DFT results

compound; case; method; remark; ε_∞ (mean)
B-substituted polar orthorhombic HfO₂ with B on 6.25% of cation sites and 1.56% of the O sites vacant to compensate it; cell and ions relaxed to zero stress, single Hf₃₀B₂O₆₃ SQS cell; LDA; not checked against measurements; 4.99